DFT results

ScPdCuSn [F-43m] / GGA-PBEsol / mean atomic volume 16.5 A^3/atom
Ti₆NiAg₃Al₂ [I4mm, No. 107] / MACE-MPA-0 (machine-learned potential) / mean atomic volume 16.2 A^3/atom